Calculated properties

diamond-cubic Ge, (N_Ge + Vac_Ge) complex, net spin moment: 0 μB for charge -1, 1 μB for charge -2 by HSE06 (remark: the spin is unsure; depends on the cell's size; such values missed their lab check) → emission linewidth at 0 K for electron capture by the -1 charge state 0.08 eV, photoluminescence linewidth at 0 K for recombination of a valence-band hole with the defect in charge state -2 0.05 eV
β-Si3N4 (space group P63/m, No. 176), Ir_Si, net spin moment: 1 μB for charge -4, 0 μB for charge -5 by HISS (remark: an unsure charge correction; such values missed their lab check) → photoluminescence linewidth at 0 K for recombination of a valence-band hole with the defect in charge state -5 0.52 eV
alpha-quartz SiO2 (space group P3221, No. 154), (C_O + H_i) complex, net spin moment: 1 μB for charge 0, 0 μB for charge -1 by HSE06 (remark: such values missed their lab check) → emission linewidth at 0 K for electron capture by the 0 charge state 0.67 eV, photoluminescence linewidth at 0 K for recombination of a valence-band hole with the defect in charge state -1 0.69 eV
wurtzite GaN (space group P63mc, No. 186), Vac_N, net spin moment: 0 μB for charge +3, 1 μB for charge +2 by r2SCAN (remark: one charge is never the lowest (negative U); one charge would lose its carrier to a band; such values missed their lab check) → emission linewidth at 0 K for electron capture by the +3 charge state 0.40 eV
monoclinic HfO2 (space group P21/c, No. 14), P_O, O site, CN = 3 (Hf), d_avg = 2.08 Å, M = 1 μB (q = +2), 0 μB (q = +1), metastable at q = +1 by r2SCAN (remark: it has rearranged away from the named sites; one charge is never the lowest (negative U); the host also self-traps holes; such values missed their lab check) → photoluminescence linewidth at 0 K for recombination of a valence-band hole with the defect in charge state +1 0.48 eV
c-Si, (Pt_Si + Zn_Si) complex, net spin moment: 0 μB for charge 0, 1 μB for charge -1 by DD-r²SCAN (remark: such values missed their lab check) → emission linewidth at 0 K for electron capture by the 0 charge state 0.08 eV, photoluminescence linewidth at 0 K for recombination of a valence-band hole with the defect in charge state -1 0.09 eV
beta-Ga2O3 (space group C2/m), C on O's site, on the O site with 3 Ga neighbours at a mean 1.91 Å, net spin 1 μB at charge +3 and 0 μB at charge +2, in a metastable form at charge +2 by DD-r²SCAN (remark: it has rearranged away from the named sites; one charge is never the lowest (negative U); the host also self-traps holes; such values missed their lab check) → photoluminescence linewidth at 0 K for recombination of a valence-band hole with the defect in charge state +2 0.55 eV
C (space group Fd-3m), Al on C's site, net spin 2 μB at charge +1 and 1 μB at charge 0 by DD-r²SCAN (remark: such values missed their lab check) → emission linewidth at 0 K for electron capture by the +1 charge state 0.37 eV
HfZrO4 (space group Pc), Co on Hf's site, net spin 2 μB at charge +1 and 3 μB at charge 0, in a metastable form at charge 0 by HSE06 (remark: the same atoms are lower as another defect; such values missed their lab check) → emission linewidth at 0 K for electron capture by the +1 charge state 0.47 eV
InGaZnO4 (space group P2/m), Pt on Ga's site, with its cations ordered, net spin 1 μB at charge 0 and 0 μB at charge -1 by HSE06 (remark: such values missed their lab check) → photoluminescence linewidth at 0 K for recombination of a valence-band hole with the defect in charge state -1 0.46 eV
4H-SiC, Co_i, net spin moment: 1 μB for charge 0, 0 μB for charge -1 by HSE06 (remark: one charge is never the lowest (negative U); such values missed their lab check) → emission linewidth at 0 K for electron capture by the 0 charge state 0.36 eV, photoluminescence linewidth at 0 K for recombination of a valence-band hole with the defect in charge state -1 0.38 eV
A-type La2O3, Vac_O, O site type: 6 × La at mean 2.73 Å, spin polarization 0 μB at q = 0 and 1 μB at q = -1 by DD-r²SCAN (remark: one charge is never the lowest (negative U); the host also self-traps holes; such values missed their lab check) → photoluminescence linewidth at 0 K for recombination of a valence-band hole with the defect in charge state -1 0.48 eV
zinc-blende SiGe (space group F-43m), interstitial B, an ordered alloy, net spin 1 μB at charge 0 and 0 μB at charge -1, in a metastable form at charge 0 by DD-r²SCAN (remark: one charge is never the lowest (negative U); such values missed their lab check) → emission linewidth at 0 K for electron capture by the 0 charge state 0.13 eV
wurtzite AlN (space group P63mc, No. 186), C_N, net spin moment: 2 μB for charge +1, 1 μB for charge 0 by HSE06 (remark: such values missed their lab check) → emission linewidth at 0 K for electron capture by the +1 charge state 0.55 eV
monoclinic ZrO2 (space group P21/c), Rh on Zr's site, net spin 1 μB at charge -2 and 0 μB at charge -3 by HISS (remark: one charge is never the lowest (negative U); the host also self-traps holes; such values missed their lab check) → photoluminescence linewidth at 0 K for recombination of a valence-band hole with the defect in charge state -3 0.51 eV
alpha-Al2O3 (space group R-3c, No. 167), Ir_i, total spin moment of 1 μB in the 0 charge state and 0 μB in the -1 charge state, with a metastable structure in the 0 charge state by r2SCAN (remark: one charge is never the lowest (negative U); such values missed their lab check) → emission linewidth at 0 K for electron capture by the 0 charge state 0.57 eV, photoluminescence linewidth at 0 K for recombination of a valence-band hole with the defect in charge state -1 0.59 eV